Computed values

crystal	theory	remark	result
vapor-phase conversion of Ni(CH2CHCH2)2 and GeH4 into NiH(CH2CHCH2) and GeH3CH2CHCH2 by exchange of ligands	CCSD(T)//ωB97X-D3(BJ)	not checked against measurements; a large T1 diagnostic	reaction enthalpy ΔHr (298 K) 166.2 kJ/mol
the gas-phase reaction CH3CH2NH2 → C2H4 + NH3	PBE0-D3(BJ)	-	heat of reaction, ΔH, at 298 K 75.5 kJ/mol; reaction entropy ΔS at T = 298 K and p = 1 bar 140 J/(mol K)
vapor-phase conversion of ReF6 and SiH2Cl2 into ReHF5 and SiHCl2F by exchange of ligands	r2SCAN-D4//ωB97X-D3(BJ)	not checked against measurements; strong spin-orbit coupling is left out	reaction enthalpy ΔHr (298 K) -42.4 kJ/mol
gas-phase ligand exchange MoHCp(CO)3 + AlCl3 → MoHCl(CO)3 + AlCpCl2	PBE0-D3(BJ)//ωB97X-D3(BJ)	not checked against measurements	reaction enthalpy ΔHr (298 K) 174.6 kJ/mol